First-principles data

Q: What does PBEsol on HSE06 geometries give for Si_Al–Vac_Al in 2H-aluminium nitride (charge 0, spin 1, about C1 symmetry, nucleus: Al with 4 N at 1.87 to 1.89 Å, 3.79 Å from the atom with the most spin, mean of 2 alike)?
A: The e²qQ/h of ²⁷Al is 2.97 MHz and the spin density integrated over the atom's Voronoi cell is 0.001 electrons.

Task: estimate the PBEsol on HSE06 geometries result for C_Al–Si_Al in corundum (aluminum(III) oxide) (charge +1, spin 1/2, about C3 symmetry, nucleus: Al with 6 O at 1.84 to 1.97 Å, 2.84 Å from the atom with the most spin, mean of 3 alike).
Answer: e²qQ/h of ²⁷Al 5.67 MHz and spin density integrated over the atom's Voronoi cell 0.002 electrons